Calculated properties

## CN adsorbed on Rh(100), supercell area of 1.16 nm²
rev-vdW-DF2 results
remark: lies above a mixture of thinner and denser layers in rev-vdW-DF2
work function (7.7 per nm²): 6.88 eV
mean Bader charge per adsorbate (7.7 per nm²): -0.52 e
work function (11.2 per nm²): 8.52 eV
mean Bader charge per adsorbate (11.2 per nm²): -0.39 e
work function (12.0 per nm²): 8.95 eV
mean Bader charge per adsorbate (12.0 per nm²): -0.37 e

## TaN [Fm-3m], free-standing 1.02 nm diameter [110] nanowire, 24 atoms per repeat, as Ta12N12
RPBE on rescaled r2SCAN geometries results
remark: this method missed its lab check on elements' work functions
work function: 3.99 eV